Simulation summary

Within PBEsol, from the optical spectrum, rutile iridium dioxide (wavelength: 633, thickness: 200) is found to have an intraband plasma frequency of 3.95 eV.
BaAl3Ge [I4mm] (wavelength: 200, thickness: 10) was studied in r²SCAN, from the optical spectrum, where its intraband plasma frequency equals 4.31 eV.
orthorhombic intermetallic MgZnAl [Amm2] was studied in r²SCAN, from the optical spectrum, where its intraband plasma frequency equals 5.86 eV.
tetragonal Tl2Ba2CuO6 (Tl2201) [I4/mmm] (wavelength: 633, thickness: 200) was studied in PBEsol, from the optical spectrum, where its intraband plasma frequency equals 2.28 eV.
Within r²SCAN+rVV10, from the optical spectrum, CaPd2CuAs [P4/nmm] is found to have an intraband plasma frequency of 2.74 eV.
Within r²SCAN, from the optical spectrum, tetragonal intermetallic CaMg2Pt2 [I4/mmm] is found to have an intraband plasma frequency of 5.45 eV.
tetragonal Ir3Si (iridium silicide) [I4/mcm] was studied in r²SCAN, from the optical spectrum, where its intraband plasma frequency equals 2.60 eV.
orthorhombic Cr4AlB4 (chromium aluminum boride) [Immm] was studied in r²SCAN, from the optical spectrum, where its intraband plasma frequency equals 2.66 eV.